Compound & Space group & System & Functional & Remark & Result \\
\hline
fluorite-type platinum dialuminide & - & Lu_Pt, 1/16 substitution & r2SCAN+SOC & - & substitution energy E_sub 3.30 eV \\
Sc3VRu4 & P4/mmm, No. 123 & Ta_Sc (14-fold site), 1/12 substitution & r²SCAN & - & lattice constant a 3.124 Å; lattice parameter c 12.69 Å; doped-site bond distance d_avg, averaged over the 14 nearest neighbours 2.893 Å; volume change per atom -0.124 % \\
Y2NbIr3 & P63/mmc, No. 194 & Ta_Y, 1/12 substitution & HSE & - & electronic DOS in a window of about ±0.4 eV centered on the Fermi energy 0.529 states/eV per atom \\
MgCdZn2O4 & Cmmm, No. 65 & Vac_Cd×, simulation box of 32 atoms & GGA-PBEsol & doubtful: the moment doesn't fit the electron count, so bands are partly filled on this k-mesh & calculated maximum bandgap in the neighbourhood of the Fermi energy 1.080 eV; calculated ε(lowest unoccupied) − ε(highest occupied) 0.000 eV \\
KTlLiRhF6 & F-43m, No. 216 & - & GGA-PBEsol & - & mass density 5.787 g/cm^3; average nearest-neighbor distance ⟨d_NN⟩ 2.173 Å; lattice constant a 8.125 Å; mean Tl–neighbor distance (12 nearest neighbors) 2.873 Å; mean K–neighbor distance (12 nearest neighbors) 2.873 Å \\
CsMnCl3 & Pm-3m & neutral Cl-on-Mn antisite, 30-atom cell, from the pure elements & r2SCAN+rVV10 & doubtful: it includes the strain energy of another functional's geometry & defect formation energy 4.95 eV \\
Mg2Au3Ag3 & Immm & (010) surface, 9.6 Å film & r²SCAN & - & workfunction 4.28 eV \\
Co3Si & P63/mmc & Ga substituting for Si, 1 in 6 & HSE & doubtful: it includes the strain energy of another functional's geometry & substitution energy E_sub -9.22 eV \\
LaPtAuGa2 & P4/nmm & (110) surface, 6.6 Å film & r²SCAN & - & electronic DOS in a window of about ±0.2 eV centered on the Fermi energy 0.662 states/eV per atom \\
BaAg4As2 & P42/mnm, No. 136 & - & r²SCAN & - & lattice constant a 8.314 Å; lattice parameter c 4.360 Å; mass density 7.919 g/cm^3; average nearest-neighbor distance ⟨d_NN⟩ 2.816 Å; minimum interatomic distance 2.733 Å \\
IrRh2CoAl4 & R-3m, No. 166 & (10-10) surface plane, 4.8-Å-thick slab & HSE & - & workfunction 4.56 eV \\
Cr2TiW2N5 & P3m1, No. 156 & Vac_Cr× (site 1 of 2), simulation box of 40 atoms & r²SCAN & doubtful & electronic DOS in a window of about ±0.4 eV centered on the Fermi energy 0.295 states/eV per atom; spin polarization near E_F 36.96 %; total magnetization of the cell 12.24 μB; largest local magnetic moment (spin contribution) 2.406 μB \\